{"compound": "MgCoGeO4", "space_group": "Imma", "method": "r2SCAN+U", "2p orbital population per O atom (occupied states)": 5.2, "O 2p-band center vs. VBM (occupied states) [eV]": -3.89}
{"compound": "TiRuRhZn", "space_group": "F-43m", "method": "r2SCAN", "3d orbital population per Zn atom (occupied states)": 9.9, "centre of gravity of the occupied Zn 3d states with respect to the Fermi energy [eV]": -6.73}
{"compound": "NaAg2TcF8", "space_group": "P2/m", "method": "r2SCAN+rVV10", "4d orbital population per Ag atom (occupied states)": 9.6, "Ag 4d-band center vs. VBM (occupied states) [eV]": -1.94, "4d orbital population per Tc atom (occupied states)": 4.5, "Tc 4d-band center vs. VBM (occupied states) [eV]": -3.79, "2p orbital population per F atom (occupied states)": 5.6, "F 2p-band center vs. VBM (occupied states) [eV]": -4.44}
{"compound": "ordered K0.5Na0.5CeBr4", "space_group": "P2/m", "method": "r2SCAN+U", "3p orbital population per K atom (occupied states)": 6.0, "K 3p-band center vs. VBM (occupied states) [eV]": -12.60, "5d orbital population per Ce atom (occupied states)": 1.5, "4f orbital population per Ce atom (occupied states)": 1.2, "Ce 4f-band center vs. VBM (occupied states) [eV]": -0.14, "4p orbital population per Br atom (occupied states)": 5.5}
{"compound": "LaY(PO4)2", "space_group": "P-3m1", "method": "r2SCAN", "5d orbital population per La atom (occupied states)": 1.0, "La 5d-band center vs. VBM (occupied states) [eV]": -2.80, "4f orbital population per La atom (occupied states)": 0.2, "La 4f-band center vs. VBM (occupied states) [eV]": -1.67, "4d orbital population per Y atom (occupied states)": 1.1, "Y 4d-band center vs. VBM (occupied states) [eV]": -3.81}
{"compound": "Pd3Cu12Au", "space_group": "P4/mmm", "method": "r2SCAN", "4d orbital population per Pd atom (occupied states)": 9.5, "centre of gravity of the occupied Pd 4d states with respect to the Fermi energy [eV]": -3.01, "3d orbital population per Cu atom (occupied states)": 9.8, "centre of gravity of the occupied Cu 3d states with respect to the Fermi energy [eV]": -2.53, "5d orbital population per Au atom (occupied states)": 9.7, "centre of gravity of the occupied Au 5d states with respect to the Fermi energy [eV]": -5.20}
{"compound": "Rb2ReO4", "space_group": "C2/m", "method": "r2SCAN", "4p orbital population per Rb atom (occupied states)": 6.0, "Rb 4p-band center vs. VBM (occupied states) [eV]": -11.73, "5d orbital population per Re atom (occupied states)": 4.2, "Re 5d-band center vs. VBM (occupied states) [eV]": -6.71, "2p orbital population per O atom (occupied states)": 4.9, "O 2p-band center vs. VBM (occupied states) [eV]": -5.01}
{"compound": "PrScGe", "space_group": "I4/mmm", "method": "r2SCAN", "5d orbital population per Pr atom (occupied states)": 2.2, "centre of gravity of the occupied Pr 5d states with respect to the Fermi energy [eV]": -1.58, "3d orbital population per Sc atom (occupied states)": 1.7, "centre of gravity of the occupied Sc 3d states with respect to the Fermi energy [eV]": -1.46, "4s orbital population per Ge atom (occupied states)": 1.4, "centre of gravity of the occupied Ge 4s states with respect to the Fermi energy [eV]": -8.24}
{"compound": "LaY3Al8", "space_group": "R3m", "method": "r2SCAN", "5d orbital population per La atom (occupied states)": 2.5, "centre of gravity of the occupied La 5d states with respect to the Fermi energy [eV]": -2.04, "4f orbital population per La atom (occupied states)": 0.2, "centre of gravity of the occupied La 4f states with respect to the Fermi energy [eV]": -1.36, "4d orbital population per Y atom (occupied states)": 2.2, "centre of gravity of the occupied Y 4d states with respect to the Fermi energy [eV]": -1.84}
{"compound": "Sc6InP2Se3", "space_group": "C2/m", "method": "r2SCAN", "3d orbital population per Sc atom (occupied states)": 1.9, "centre of gravity of the occupied Sc 3d states with respect to the Fermi energy [eV]": -2.87, "5s orbital population per In atom (occupied states)": 1.3, "centre of gravity of the occupied In 5s states with respect to the Fermi energy [eV]": -5.74, "5p orbital population per In atom (occupied states)": 2.6, "centre of gravity of the occupied In 5p states with respect to the Fermi energy [eV]": -1.60}
{"compound": "YGa2Sb", "space_group": "P4/mmm", "method": "r2SCAN", "5s orbital population per Sb atom (occupied states)": 1.5, "centre of gravity of the occupied Sb 5s states with respect to the Fermi energy [eV]": -9.57, "5p orbital population per Sb atom (occupied states)": 3.2, "centre of gravity of the occupied Sb 5p states with respect to the Fermi energy [eV]": -3.46}
{"compound": "Sc2PdGa3", "space_group": "Fmmm", "method": "r2SCAN", "3d orbital population per Sc atom (occupied states)": 1.8, "centre of gravity of the occupied Sc 3d states with respect to the Fermi energy [eV]": -2.09, "4d orbital population per Pd atom (occupied states)": 9.2, "centre of gravity of the occupied Pd 4d states with respect to the Fermi energy [eV]": -3.64, "4s orbital population per Ga atom (occupied states)": 1.1, "centre of gravity of the occupied Ga 4s states with respect to the Fermi energy [eV]": -7.01}
{"compound": "Ba2RhPd3As4", "space_group": "P-4m2", "method": "r2SCAN", "5p orbital population per Ba atom (occupied states)": 6.0, "centre of gravity of the occupied Ba 5p states with respect to the Fermi energy [eV]": -13.31, "4d orbital population per Rh atom (occupied states)": 8.5, "centre of gravity of the occupied Rh 4d states with respect to the Fermi energy [eV]": -2.32, "4d orbital population per Pd atom (occupied states)": 9.3, "centre of gravity of the occupied Pd 4d states with respect to the Fermi energy [eV]": -3.36}
{"compound": "LaZn2Al", "space_group": "Amm2", "method": "r2SCAN", "3p orbital population per Al atom (occupied states)": 2.6, "centre of gravity of the occupied Al 3p states with respect to the Fermi energy [eV]": -2.54}
{"compound": "GeNb2O6", "space_group": "R3", "method": "r2SCAN", "4s orbital population per Ge atom (occupied states)": 1.7, "Ge 4s-band center vs. VBM (occupied states) [eV]": -4.64, "4p orbital population per Ge atom (occupied states)": 1.1, "Ge 4p-band center vs. VBM (occupied states) [eV]": -2.97, "4d orbital population per Nb atom (occupied states)": 2.5, "Nb 4d-band center vs. VBM (occupied states) [eV]": -4.29}
{"compound": "Ba2La2CoTe2O12", "space_group": "R-3", "method": "r2SCAN+U", "5p orbital population per Ba atom (occupied states)": 5.9, "Ba 5p-band center vs. VBM (occupied states) [eV]": -10.88, "5d orbital population per La atom (occupied states)": 1.1, "La 5d-band center vs. VBM (occupied states) [eV]": -2.84, "4f orbital population per La atom (occupied states)": 0.2, "La 4f-band center vs. VBM (occupied states) [eV]": -1.91}
{"compound": "Ni2CuAgN", "space_group": "P4/mmm", "method": "r2SCAN", "3d orbital population per Ni atom (occupied states)": 8.8, "centre of gravity of the occupied Ni 3d states with respect to the Fermi energy [eV]": -1.70, "3d orbital population per Cu atom (occupied states)": 9.6, "centre of gravity of the occupied Cu 3d states with respect to the Fermi energy [eV]": -3.18, "4d orbital population per Ag atom (occupied states)": 9.9, "centre of gravity of the occupied Ag 4d states with respect to the Fermi energy [eV]": -4.98}
{"compound": "RbTl3Mn2Cl9", "space_group": "P-3m1", "method": "r2SCAN+U+rVV10", "4p orbital population per Rb atom (occupied states)": 6.0, "centre of gravity of the occupied Rb 4p states with respect to the Fermi energy [eV]": -9.78, "6s orbital population per Tl atom (occupied states)": 2.0, "centre of gravity of the occupied Tl 6s states with respect to the Fermi energy [eV]": -3.72, "6p orbital population per Tl atom (occupied states)": 0.7, "3d orbital population per Mn atom (occupied states)": 5.1}
{"compound": "Cs2TcF7", "space_group": "C2/c", "method": "r2SCAN", "5p orbital population per Cs atom (occupied states)": 6.0, "Cs 5p-band center vs. VBM (occupied states) [eV]": -6.26, "4d orbital population per Tc atom (occupied states)": 4.2, "Tc 4d-band center vs. VBM (occupied states) [eV]": -4.33, "2p orbital population per F atom (occupied states)": 5.6, "F 2p-band center vs. VBM (occupied states) [eV]": -3.56}
{"compound": "Ca2Pd4GaSn3", "space_group": "P-4m2", "method": "r2SCAN", "4d orbital population per Pd atom (occupied states)": 9.4, "centre of gravity of the occupied Pd 4d states with respect to the Fermi energy [eV]": -3.39, "4s orbital population per Ga atom (occupied states)": 1.3, "centre of gravity of the occupied Ga 4s states with respect to the Fermi energy [eV]": -6.28, "4p orbital population per Ga atom (occupied states)": 2.3, "centre of gravity of the occupied Ga 4p states with respect to the Fermi energy [eV]": -2.90}
{"compound": "AgH2As3O9", "space_group": "P-1", "method": "r2SCAN", "4d orbital population per Ag atom (occupied states)": 9.9, "Ag 4d-band center vs. VBM (occupied states) [eV]": -1.01, "1s orbital population per H atom (occupied states)": 0.3, "H 1s-band center vs. VBM (occupied states) [eV]": -8.33, "4s orbital population per As atom (occupied states)": 0.6, "As 4s-band center vs. VBM (occupied states) [eV]": -11.11}
{"compound": "Pd2Se3", "space_group": "Pmmn", "method": "r2SCAN+rVV10", "4d orbital population per Pd atom (occupied states)": 9.0, "Pd 4d-band center vs. VBM (occupied states) [eV]": -3.14, "4p orbital population per Se atom (occupied states)": 4.2, "Se 4p-band center vs. VBM (occupied states) [eV]": -3.89}
{"compound": "CoRh2Ge4", "space_group": "C2/m", "method": "r2SCAN", "3d orbital population per Co atom (occupied states)": 8.0, "centre of gravity of the occupied Co 3d states with respect to the Fermi energy [eV]": -1.91, "4d orbital population per Rh atom (occupied states)": 8.4, "centre of gravity of the occupied Rh 4d states with respect to the Fermi energy [eV]": -2.85, "4s orbital population per Ge atom (occupied states)": 1.5, "centre of gravity of the occupied Ge 4s states with respect to the Fermi energy [eV]": -8.59}
{"compound": "K2Ru(SO4)2·6H2O", "space_group": "P2_1/c", "method": "r2SCAN", "3p orbital population per K atom (occupied states)": 6.0, "K 3p-band center vs. VBM (occupied states) [eV]": -14.11, "4d orbital population per Ru atom (occupied states)": 6.8, "Ru 4d-band center vs. VBM (occupied states) [eV]": -0.68, "1s orbital population per H atom (occupied states)": 0.3, "H 1s-band center vs. VBM (occupied states) [eV]": -9.91}
{"compound": "AgZn8Ga6", "space_group": "R-3", "method": "r2SCAN", "4p orbital population per Ga atom (occupied states)": 2.5, "centre of gravity of the occupied Ga 4p states with respect to the Fermi energy [eV]": -4.10}
{"compound": "HgSn2Br6", "space_group": "C2/m", "method": "r2SCAN+rVV10", "5d orbital population per Hg atom (occupied states)": 10, "Hg 5d-band center vs. VBM (occupied states) [eV]": -6.06, "5s orbital population per Sn atom (occupied states)": 1.9, "Sn 5s-band center vs. VBM (occupied states) [eV]": -4.85, "5p orbital population per Sn atom (occupied states)": 1.5, "4p orbital population per Br atom (occupied states)": 5.4}
{"compound": "MgAs2I8", "space_group": "P-1", "method": "r2SCAN+rVV10", "4s orbital population per As atom (occupied states)": 1.9, "As 4s-band center vs. VBM (occupied states) [eV]": -10.19, "4p orbital population per As atom (occupied states)": 2.8, "5p orbital population per I atom (occupied states)": 5.2, "I 5p-band center vs. VBM (occupied states) [eV]": -1.62}
{"compound": "Ag2Ga2Bi", "space_group": "P4/mbm", "method": "r2SCAN", "4d orbital population per Ag atom (occupied states)": 9.8, "centre of gravity of the occupied Ag 4d states with respect to the Fermi energy [eV]": -5.24, "4s orbital population per Ga atom (occupied states)": 1.6, "centre of gravity of the occupied Ga 4s states with respect to the Fermi energy [eV]": -5.53, "4p orbital population per Ga atom (occupied states)": 2.0, "centre of gravity of the occupied Ga 4p states with respect to the Fermi energy [eV]": -3.66}
{"compound": "Fe2Co5Si", "space_group": "Pbam", "method": "r2SCAN", "3d orbital population per Fe atom (occupied states)": 6.7, "centre of gravity of the occupied Fe 3d states with respect to the Fermi energy [eV]": -3.22, "3d orbital population per Co atom (occupied states)": 7.8, "centre of gravity of the occupied Co 3d states with respect to the Fermi energy [eV]": -2.48, "3p orbital population per Si atom (occupied states)": 3.2, "centre of gravity of the occupied Si 3p states with respect to the Fermi energy [eV]": -4.90}
{"compound": "AlCl4", "space_group": "C2/m", "method": "r2SCAN+rVV10", "3p orbital population per Al atom (occupied states)": 1.5, "3p orbital population per Cl atom (occupied states)": 5.3, "Cl 3p-band center vs. VBM (occupied states) [eV]": -2.28}
{"compound": "MgCu4ZnGa2", "space_group": "P4/mmm", "method": "r2SCAN", "4p orbital population per Ga atom (occupied states)": 3.3, "centre of gravity of the occupied Ga 4p states with respect to the Fermi energy [eV]": -3.79}
{"compound": "C30H34P2S2", "space_group": "P1", "method": "r2SCAN+rVV10", "2p orbital population per C atom (occupied states)": 3.2, "1s orbital population per H atom (occupied states)": 0.7, "H 1s-band center vs. VBM (occupied states) [eV]": -5.57, "3p orbital population per P atom (occupied states)": 2.6, "3p orbital population per S atom (occupied states)": 4.7, "S 3p-band center vs. VBM (occupied states) [eV]": -1.44}